Calculated properties

## Ga8O5(BO4)(BO3)3 in Cm
r2SCAN with independent particles and HSE06's gap results
Abbe number: 61.6
spread of the onset of absorption between polarisations: 0.58 eV
electronic permittivity by independent particles: 2.84
limiting solar efficiency of a film 500 nm thick: 0.0 %
absorption coefficient at 589 nm: 0.00 per μm

## SrNdGaO4 in I4mm, (110) surface
r2SCAN+rVV10 results
remark: 4f levels left out
ionization potential: 6.08 eV

## Tl2BeCl4 in Pnma
r2SCAN+rVV10 results
volume: 25.5 Å³/atom

## Ni2MnIrO8 in Cmmm
r²SCAN results
magnetic moment: 0.33 μB/atom

## LuBiTe3 in R3m
strained cells' stresses (r2SCAN+rVV10) results
longitudinal modulus, as AMSET was given it: 58 GPa

## Cd2P2O7 in P-1
Boltzmann equation in r2SCAN results
share of the lattice thermal conductivity that is tunnelling between modes in r2SCAN at 300 K: 20.71 %
ratio of the best direction's lattice thermal conductivity to the worst's at 300 K by the Boltzmann equation in r2SCAN: 1.86
lattice thermal conductivity in its worst direction at 300 K by the Boltzmann equation in r2SCAN: 1.19 W/(m K)
mean width of the phonons, as a share of their frequency, in r2SCAN at 300 K: 3.5 %
mean lattice thermal conductivity at 300 K by the Boltzmann equation in r2SCAN: 1.76 W/(m K)

## RbCd4As3 in R-3m
r2SCAN with spin-orbit coupling results
band gap by r2SCAN with spin-orbit coupling: 0.00 eV

## tetragonal BaWO4
r2SCANh, of the electrons alone, at long wavelengths results
birefringence: 0.000
refractive index: 1.781
observed: refractive index = 1.84 (tetragonal, at 1064 nm)

## delafossite LuAgO2
r2SCAN+rVV10 results
shear modulus: 31 GPa
Young's modulus: 87 GPa

## Ca3ZnAl4O10 in Pca21
r2SCAN, quasi-harmonic to first order results
mean linear thermal expansion at 300 K by r2SCAN: 7.5 10⁻⁶/K
mean linear thermal expansion from 300 to 1000 K by r2SCAN: 9.1 10⁻⁶/K
mean Grüneisen parameter at 300 K by r2SCAN: 0.99
thermal pressure coefficient at 300 K by r2SCAN: 2.31 MPa/K

## LiHgI3 in Cmc21
HSE06+D3 results
calculated least direct gap: 2.69 eV
density: 5.98 g/cm³
energy above competing phases: 9 meV/atom

## CdSnAsP in I2_12_12_1, temperature: 300, mass of: Sn, mass: 174.0
Boltzmann equation in r2SCAN, with Sn's mass set to 174 results
share of the lattice thermal conductivity that is tunnelling between modes at 300 K by the Boltzmann equation in r2SCAN, with one element's mass changed: 0.42 %
share of the heat-carrying phonons' scattering that is by four-phonon collisions at 300 K by the Boltzmann equation in r2SCAN, with one element's mass changed: 23.8 %
free path beyond which half of the heat is carried at 300 K by the Boltzmann equation in r2SCAN, with one element's mass changed: 410.0 nm
lattice thermal conductivity along a at 300 K by the Boltzmann equation in r2SCAN, with one element's mass changed: 13.76 W/(m K)
lattice thermal conductivity along b at 300 K by the Boltzmann equation in r2SCAN, with one element's mass changed: 14.59 W/(m K)
lattice thermal conductivity along c at 300 K by the Boltzmann equation in r2SCAN, with one element's mass changed: 14.71 W/(m K)